PBEsol ΔSCF on r2SCAN+rVV10 geometries run on Ru(0001) with one hcp-bound O atom per four top-layer Ru atoms (2×2 periodicity), surface Ru atom (bonded to H and 9 Ru, and to Si of the adsorbate; 1.2 Å below the adsorbate-free surface's top heavy atom) beside reacted SiH4 (split into SiH2 (on Ru) and 2 × H (on Ru)), adsorbed at a surface density of 0.99 × 10¹⁴ per cm² (remark: its lab check passed, but had no case like this; other products may be lower) finished: core-level Ru 3d5/2 binding energy (from the Fermi level, calibrated to one measured line) = 279.70 eV, core-level Ru 3d5/2 binding-energy shift (relative to the substrate's own line) = -0.29 eV
RPBE ΔSCF on r2SCAN+rVV10 geometries run on pristine RuAl(110), surface Ru atom (bonded to H, 6 Al and 4 Ru; level with the adsorbate-free surface's top heavy atom; one of 2 alike) beside reacted HI (split into I (on Ru) and H (on Ru)), adsorbed at a surface density of 1.00 × 10¹⁴ per cm² (remark: its lab check passed, but had no case like this; its calibration, in a metal, may not carry over; other products may be lower) finished: core-level Ru 3d5/2 binding energy (from the Fermi level, calibrated to one measured line) = 278.65 eV